Computed values

r²SCAN on HSE06 geometries run on rutile O2Ti (P42/mnm), point defect Ta_Ti, charge 0, spin 1/2, about C2v symmetry, nucleus: Ti with 6 O at 2.00 to 2.03 Å, with the most spin (remark: hardly checked against measurements for such a metal; the defect's images may have set the spin's place; much of the isotropic part may be the PAW potential's error; the orbital term is left out, and may be large; in a test radical the isotropic part was over 25% off the all-electron value) finished: ⁴⁷Ti Fermi contact term a_iso = 8.39 MHz
HSE06 on r²SCAN geometries run on amorphous In-Zn oxide (In:Zn = 5:1), In atom (bonded to 5 O; to 4 O without the defect; 2.68 Å from the defect) at interstitial H (charge -1; as a hydroxyl; nearest metals Zn at 2.3 Å, Zn at 2.6 Å, In at 2.7 Å, In at 2.7 Å and In at 3.0 Å) (remark: such values missed their lab check, which had only other elements; a learned potential made the glass; it may ionize in a larger cell; metals trap two of the electrons, and in HSE06 such forms are almost never as stable as charge +1; includes a lasting rearrangement of the glass) finished: C_Q(¹¹⁵In) = 368 MHz
RPBE on r²SCAN geometries run on substitutional Ag on the Nb site in amorphous Ni60Nb40, site average (remark: not checked against measurements; a learned potential made the glass; only 2 sites gave a value) finished: site-substitution energy against elemental bulk Ag and Nb = 0.86 eV
DFT-HSE06 run on an O vacancy with added NH near the interface of SiO2 on the polar faces of 4H-SiC (model 3), 0.8 Å into the amorphous SiO2 from interface 1, the Si face, (0001), of 4H-SiC against SiO2 (remark: one site in one model; shallow levels aren't counted) finished: stable charge state across the 4H-SiC band gap = 0.00 e
PBEsol on HSE06 geometries run on α-quartz O2Si, point defect Pb_Si, charge -1, spin 1/2, about C1 symmetry, nucleus: Si with 4 O at 1.57 to 1.63 Å, 3.39 Å from the atom with the most spin finished: atomic spin population (Voronoi partitioning) = 0.005 electrons
LC-ωPBE-D3(BJ)/SMD//B3LYP-D4 run on Hf–N bond breaking by acid (H3O⁺) hydrolysis at an oxidized hafnium nitride surface in water (cluster model: Hf(OH)3-NHHf(OH)3), 1 M etchant, +3 explicit H2O, hydrolytic cleavage (remark: this method missed its lab check; the vibrations don't confirm a saddle; includes the metal's uptake of water; the metal may hold too few waters; forms with a further bridge, which can be much lower, were left out) finished: activation free energy ΔG‡ for breaking the Hf-N bond at 25 °C (referenced to infinitely separated reactants) = -139.4 kJ mol⁻¹
DFT-r2SCAN run on CdTe, P_Te–As_Te complex, charge +1, Cs symmetry, local vibrational mode: the 2nd highest of 4 finished: kinetic energy distribution (KED) fraction for the P atom in the defect = 0.87, fraction of the mode's kinetic energy on a Cd atom 2.59 Å from the defect's P atom (larger fraction of 2 such atoms) = 0.04, fraction of the mode's kinetic energy on a Cd atom 2.59 Å from the defect's P atom (smaller fraction of 2 such atoms) = 0.04, fraction of the mode's kinetic energy on one As atom 2.31 Å from the defect P atom = 0.03, angle between ⟨110⟩ and the displacement of the defect P atom = 0 deg
PBEsol ΔSCF on r²SCAN geometries run on monoclinic O2Zr (P21/c), V_O–Y_Zr complex, charge -1, on the O site with 3 Zr at 2.05 to 2.16 Å, atom: Y with 6 O at 2.16 to 2.38 Å, part of the defect (remark: such values missed their lab check, which had only other elements) finished: Y 3d core-level binding energy shift relative to substitutional Y on the Zr site in charge state -1 = -0.19 eV
PBEsol ΔSCF on r²SCAN+rVV10 geometries run on partially F-terminated AlN(0001) (three F to every four top Al atoms), surface Al atom (bonded to 3 N, and to N of the adsorbate; 1.6 Å below the adsorbate-free surface's top heavy atom; one of 2 alike) beside intact adsorbed Hf(NMe2)4, surface coverage 1.00 nm⁻² (remark: its lab check passed, but had no case like this; the slab has an unscreened polarization field; partly dissociated, with a bond stretched by over 18%; the slab's own field lowers the top's lines by roughly 0.55 eV against the substrate's; its calibration, in a metal, may not carry over; a bond of the surface opens) finished: Al 2p3/2 core-level binding energy (CLBE, from the surface's pre-adsorption vacuum level, aligned to one measured peak) = 79.91 eV
DFT-HSE06 run on Mg_Ga near the Al2O3/GaN(0001) interface, interface 1 (Al2O3 on Ga-polar GaN(0001)), 0.6 Å into the GaN (remark: one site in one model; involves a charge at which the stack's own anions bond to each other; this method missed its lab check) finished: defect transition level (+1/0) above E_V of GaN = 0.17 eV
r²SCAN-D4//ωB97X-D3(BJ) run on the gas-phase dissociation BMe3(NHMe2) → BMe3 + HNMe2 (remark: not checked against measurements) finished: bond dissociation energy at 0 K = 0.71 eV
ωB97M-V//r²SCAN+rVV10 run on clean amorphous HfO2 surface, etch step *HfF + HF(g) → *HfF-F + H (on 1 O), where F is shared with Hf (HF splitting its H-F bond; once the site has reacted with 1 HF), surface area of 1.19 nm² per cell (remark: not checked against measurements; one patch of a glass that a learned potential made) finished: ΔE‡ relative to the adsorbed state = 0.43 eV, energy of the TS referenced to the separated reactants = -0.14 eV, reverse activation energy = 0.39 eV
DFT-r2SCAN run on Hf at the Σ13 (320)[001] symmetric tilt grain boundary in fcc Cu, most stable site, one solute atom per 0.69 nm² finished: smallest Hf-Cu spacing around the Hf solute = 2.72 Å, Bader charge of the hafnium solute = 1.65 e, atomic volume of the Hf solute (Voronoi) = 14.7 Å³
r²SCAN+rVV10//rev-vdW-DF2 run on the reaction CH3CH* + O* → CH2CH* + OH* on Rh(100) (remark: not checked against measurements) finished: reaction energy at infinite separation of the adsorbed species = -0.35 eV
optB88-vdW//rev-vdW-DF2 run on CHOH adsorbed on Ru(0001) already carrying 9.8 O adatoms per square nanometre, in-plane cell area 1.02 nm² (remark: the same calculation in rev-vdW-DF2 missed its lab check on clean surfaces) finished: formation energy (gas-phase references: CH4, H2O, H2) = 1.30 eV
B3LYP-D4/C-PCM run on intermediate in the aqueous cleavage of the Si-H bond of SiH(SiH3)2-H (a cluster model of silicon) by water, 6 further explicit waters, in pure water, associative path; at this point: adduct finished: Si–H(leaving group) distance = 1.623 Å, length of the new Si-O bond = 1.888 Å, ∠(new bond, bond to LG) = 177 deg
r²SCAN on HSE06 geometries run on GaN, Mn_Ga–As_N complex, charge -1, spin 5/2, about C3v symmetry, nucleus: Ga with 4 N at 1.90 to 1.99 Å, 2.84 Å from the atom with the most spin, mean of 3 alike (remark: the isotropic part lacks core polarization; in a test radical the isotropic part was over 25% off the all-electron value) finished: isotropic hyperfine parameter a(⁶⁹Ga) = 1.72 MHz, axial hyperfine coupling constant b of ⁶⁹Ga (with A∥ = a + 2b) = -0.51 MHz
ωB97M-V/SMD//B3LYP-D4 run on the aqueous cleavage of the Si-O bond of SiH(CH3)2-OSiH3 (a cluster model of a silylated oxide or low-k film) by OH⁻, 3 further explicit waters, etchant at 1 mol/L, associative path (remark: this method missed its lab check) finished: gas-phase electronic contribution to the activation free energy at 25 °C = -58.9 kJ mol⁻¹, solvation contribution to the Gibbs free energy of activation (implicit solvent, 25 °C) = 52.2 kJ mol⁻¹, zero-point component ΔE_ZPE of the Gibbs activation energy at 25 °C = 8.6 kJ mol⁻¹, thermal enthalpy contribution to the Gibbs free energy of activation at 25 °C = -1.8 kJ mol⁻¹, contribution of the entropy of activation to ΔG‡ at 25 °C (−TΔS‡) = 55.7 kJ mol⁻¹
DFT-r2SCAN run on Mg substituting for Al at the Σ11 (113)[1-10] symmetric tilt grain boundary in L12 Al3Sc, most stable site, one solute atom per 1.11 nm² finished: smallest Mg-Al spacing around the Mg solute = 2.93 Å, smallest Mg-Sc spacing around the Mg solute = 2.94 Å, Bader charge of the magnesium solute = 1.33 e, atomic volume of the Mg solute (Voronoi) = 19.1 Å³
DFT-r2SCAN run on a-GaZnO (Ga:Zn = 5:1), O atom (bonded to 3 Ga; 2.91 Å from the defect) at an O vacancy (charge +2; the missing O was bonded to 3 Ga; nearest metals Ga at 2.2 Å, Ga at 2.3 Å, Ga at 2.4 Å, Ga at 2.9 Å and Ga at 3.3 Å) (remark: such values missed their lab check; a learned potential made the glass) finished: C_Q (e²qQ/h) of ¹⁷O = 6.37 MHz, EFG tensor asymmetry = 0.55
harmonic transition-state theory on r²SCAN+rVV10//rev-vdW-DF2 run on ligand dissociation over Al-terminated NiAl(100) (*Ni(CH3N(CH3)CH2C(CH3)O) → *Ni + *CH3N(CH3)CH2C(CH3)O) (remark: the same calculation in rev-vdW-DF2 missed its lab check on barriers; an earlier saddle may be higher) finished: base-10 logarithm of the forward reaction rate constant in s⁻¹ at 200 °C = 6.6, base-10 logarithm of the forward reaction rate constant in s⁻¹ at 300 °C = 7.5, base-10 logarithm of the forward reaction rate constant in s⁻¹ at 400 °C = 8.2, 300 °C reverse rate constant per site at unit coverages, log10(k/s⁻¹) = 5.4
HISS run on Cu2O (Pn-3m), point defect V_Cu, M_tot = 1 μ_B at q = 0, M_tot = 0 μ_B at q = -1, metastable state at q = 0 (remark: such values missed their lab check) finished: relaxation energy in charge state 0, from the equilibrium geometry of charge state -1 = 0.10 eV, Huang–Rhys factor S for relaxation in charge state 0 from the geometry of charge state -1 = 5.4, effective vibrational energy ħΩ of the charge 0 state along the 0/-1 configuration coordinate = 14 meV, relaxation energy in charge state -1, from the equilibrium geometry of charge state 0 = 0.11 eV, Huang–Rhys factor S for relaxation in charge state -1 from the geometry of charge state 0 = 6.1, effective vibrational energy ħΩ of the charge -1 state along the 0/-1 configuration coordinate = 14 meV
r²SCAN on r²SCAN+rVV10 geometries run on I41/amd TiO2 (anatase) as a freestanding (101) slab 6 cation layers thick, dopants in the second cation layer: 2 Sm for Ti and 1 O vacancy in a bare 2×1 cell of 39 Å² (remark: not checked against measurements) finished: solution energy (taking up bixbyite Sm2O3 and giving off rutile TiO2) = 0.663 eV per Sm, E_vac offset change vs. undoped film (dopant-side face − far face) = -0.57 eV
r²SCAN+rVV10 run on TiO2 (anatase, 16 f.u.) with Ti partially replaced by 1 Be and 1 W, most stable of the configurations tested, unstressed, P1 space group, axes in the ideal anatase setting with a ≤ b (remark: this method missed its lab check; the cell is polar, so this may be a frozen ferroelectric's response) finished: soft phonon frequency for polarization along a = 272 1/cm, soft-mode frequency along the b axis = 251 1/cm, polar soft-mode frequency ω_SM along c = 326 1/cm, soft-mode fraction of the ionic dielectric constant along a = 0.18, soft-mode dielectric strength normalised to the sum over all polar phonons (E ∥ b) = 0.17, proportion of the ionic dielectric response along c arising from the soft phonon = 0.14